Simulation summary

With r²SCAN+rVV10, we obtain for α-B6O(0001) covered by fcc Ac(111) (remark: this method failed a lab check: work of separation) a work of separation W_sep of 3.09 J/m2.
With r²SCAN+rVV10, we obtain for R-3m PdCoO2(0001) on Fm-3m VH2(111), fit 3 a work of separation W_sep of 4.36 J/m2, a d_min (film–substrate) of 2.16 angstrom and a work function difference (PdCoO2 minus VH2) of -0.325 eV.
With r²SCAN+rVV10, we obtain for kesterite Cu2ZnSnS4(001) covered by tetragonal CaMoO4(001), lattice match 2 a work of separation W_sep of 0.696 J/m2, a d_min (film–substrate) of 2.08 angstrom and an interfacial dipole energy of -0.517 eV.
Calculations on orthorhombic Sr3Sn2O7(100) covered by rock-salt LiI(100) with r²SCAN+rVV10 yield a work of separation W_sep of 0.926 J/m2, a d_min (film–substrate) of 1.92 angstrom and an interfacial dipole energy of 2.94 eV.
Calculations on F-43m CdS(110) on F-43m CdTe(110) with r²SCAN+rVV10 yield a work of separation W_sep of 0.273 J/m2, a d_min (film–substrate) of 2.54 angstrom and an interfacial dipole energy of 0.488 eV.
With r²SCAN+rVV10, we obtain for Mg(0001) on an YF3(111) substrate (remark: this method failed a lab check: a work of adhesion's change between two substrates) a work of separation W_sep of 0.500 J/m2, an adhesion energy W_ad (capped at twice the metal's surface energy) of 0.499 J/m2 and a θ_c of 104 degrees.
Calculations on rhombohedral Al2O3(0001) covered by cubic AlAs(111)A with r²SCAN+rVV10 yield a work of separation W_sep of 1.25 J/m2, a d_min (film–substrate) of 1.91 angstrom and an interfacial dipole energy of 0.665 eV.
With r²SCAN+rVV10, we obtain for Fm-3m KF(100) on F-43m ZnS(110), fit 2 a work of separation W_sep of 0.371 J/m2, a d_min (film–substrate) of 2.04 angstrom and an interfacial dipole energy of -2.29 eV.